Mo(acac)2* + H* → Mo(acac)* + Hacac* on Mo(111), Hacac: acetylacetone (enol), acac: acetylacetonate by rev-vdW-DF2 (remark: this method missed its lab check; a much lower path may exist; only an estimate, as no saddle converged) → activation barrier from the separately adsorbed reactants 4.13 eV
CH₃N(C)CH₂CH(CH₃)O* + O* → CH₃N(C)CH₂C(CH₃)O* + OH* on Ni(111) by RPBE//rev-vdW-DF2 → activation barrier from the separately adsorbed reactants 1.74 eV
elementary step RuCl₂(CO)₃* + H* ⟶ RuCl(CO)₃* + HCl* on H-precovered Ru(0001) at 9.8 H per nm², in-plane cell area 1.02 nm² by optB88-vdW//rev-vdW-DF2 (remark: the same calculation in rev-vdW-DF2 missed its lab check on clean surfaces' barriers; the barrier may be too high, as the path starts above the reactants' lowest state; the barrier may be too low, as DFT didn't follow the whole path; DFT didn't follow the whole path) → activation barrier from the separately adsorbed reactants 1.40 eV
reaction IrCp(CO)2* + O* → Ir(CO)2* + cyclo[CH(O)CHCHCHCH]* on Ir(111) precovered with 5.0 O per nm², in-plane cell area 1.61 nm² by rev-vdW-DF2 (remark: this method missed its lab check on clean surfaces' barriers; an adsorbate's ring lies on the surface, and has nearly left its metal; the barrier may be too low, as DFT didn't follow the whole path; DFT didn't follow the whole path) → activation barrier from the separately adsorbed reactants 1.35 eV
elementary step Si₂H₆(ads) + Br(ads) → SiH₃SiH₂(ads) + HBr(ads) on Si-terminated Mo₃Si(110) at a precoverage of 7.4 Br nm⁻², in-plane cell area 1.35 nm² by r²SCAN+rVV10//rev-vdW-DF2 (remark: the same calculation in rev-vdW-DF2 missed its lab check on clean surfaces' barriers; the layer rearranges into a higher form than its reference, and a lower one may exist; the barrier may be too low, as DFT didn't follow the whole path) → activation barrier from the separately adsorbed reactants 1.46 eV
reaction Hf(MeCp)* + H* → Hf* + MeCpH* on Si-terminated HfSi(210) (axes b < c < a), MeCpH: 1-methylcyclopentadiene by r²SCAN+rVV10//rev-vdW-DF2 (remark: the same calculation in rev-vdW-DF2 missed its lab check; only an estimate, as no saddle converged) → activation barrier from the separately adsorbed reactants 3.18 eV
CH₃C(CH₂)(CH₃)NH₂* + O* → CH₃C(CH)(CH₃)NH₂* + OH* on W(110) by RPBE//rev-vdW-DF2 → activation barrier from the separately adsorbed reactants 1.40 eV
reaction Hf(N(CH3)2)3(NH)* + H* → Hf(N(CH3)2)2(NH)* + HN(CH3)2* on Hf/N-terminated HfN(100) by RPBE//rev-vdW-DF2 (remark: a much lower path may exist) → activation barrier from the separately adsorbed reactants 2.25 eV
reaction H2* + Cl* → HCl* + H* on Si-terminated TaSi2(10-12) precovered with 9.2 Cl per nm², in-plane cell area 1.53 nm² by r²SCAN+rVV10//rev-vdW-DF2 (remark: the same calculation in rev-vdW-DF2 missed its lab check on clean surfaces' barriers; the surface itself rearranges; the layer rearranges into a lower form than its reference; the layer rearranges into a higher form than its reference, and a lower one may exist; an adsorbed state may be short-lived; the layer has a lower arrangement that the search missed; may include a further rebuilding of the surface; the layer is metastable) → activation barrier from the separately adsorbed reactants 1.18 eV
CH₂CH(O)CCH* + O* → CHCCH(CH)O* + OH* on Rh(100) by r²SCAN+rVV10//rev-vdW-DF2 (remark: the same calculation in rev-vdW-DF2 missed its lab check) → activation barrier from the separately adsorbed reactants 1.15 eV
AlH(CH₃)₂Cl* + TiCl₃* → Ti(CH₃)Cl₃* + AlH(CH₃)Cl* on Al₃Ti(110) (Al termination) by rev-vdW-DF2 (remark: this method missed its lab check; a lower path, on which other bonds change too, may exist) → activation barrier from the separately adsorbed reactants 0.82 eV
the reaction Me-amd* + H2O* → HMe-amd* + OH* on Co(0001), HMe-amd: N,N'-dimethylacetamidine, Me-amd: N,N'-dimethylacetamidinate by rev-vdW-DF2 (remark: this method missed its lab check) → activation barrier from the separately adsorbed reactants 0.26 eV